Calculated properties

crystal	space group	system	functional	result
LaNb2Ru2	I4/mmm	-	DFT-r2SCAN	second-order elastic constant C11 206 GPa; second-order elastic constant C12 134 GPa; second-order elastic constant C13 109 GPa; second-order elastic constant C33 162 GPa; second-order elastic constant C44 18.3 GPa; second-order elastic constant C66 61.1 GPa
IrTaSi	P21/m, monoclinic	-	DFT-r2SCAN	n(Ta 5d) per atom summed over filled states 4.1; mean energy of the filled tantalum 5d states measured from the Fermi level -3.18 eV; n(Ir 5d) per atom summed over filled states 8.0; mean energy of the filled iridium 5d states measured from the Fermi level -3.98 eV; n(Si 3p) per atom summed over filled states 2.9; mean energy of the filled silicon 3p states measured from the Fermi level -4.89 eV
K2SiTe5	I4/mcm, tetragonal	-	r2SCAN+rVV10	NN Si–Te separation 2.55 Å; Te–Te nearest-neighbor distance 3.03 Å; NN K–Te separation 3.48 Å; K–K nearest-neighbor distance 3.82 Å
AlBiTeO6	P312, trigonal	-	DFT-r2SCAN	energy spacing of the two uppermost valence bands 1.23 eV
MoGaSrO5	C2/c, monoclinic	-	r2SCAN+U	magnitude of e²qQ/h at the Ga site 16.9 MHz; highest NQR transition frequency for Ga 8.81 MHz; electric field gradient (EFG) Vzz at molybdenum nuclei -12.9 ×10²¹ V/m²; asymmetry parameter of the electric field gradient at Mo 0.59; magnitude of e²qQ/h at the Mo site 6.87 MHz; highest NQR transition frequency for Mo 1.94 MHz
Ag2Au3Sn	Cmmm	119Sn Mössbauer spectrum	DFT-r2SCAN	tin isomer shift referenced to SnO2 or CaSnO3 2.17 mm/s; Sn quadrupole splitting 0.22 mm/s; electric field gradient (EFG) Vzz at tin nuclei -2.58 ×10²¹ V/m²; asymmetry parameter of the electric field gradient at Sn 0.30
LaY4Al2	R-3m	-	DFT-r2SCAN	ΔEf -0.23 eV/atom
Zn4Cu2La	I4/mmm, tetragonal	-	DFT-r2SCAN	mean La Bader volume 20.6 Å3; mean Cu Bader volume 14.8 Å3; mean Zn Bader volume 15.7 Å3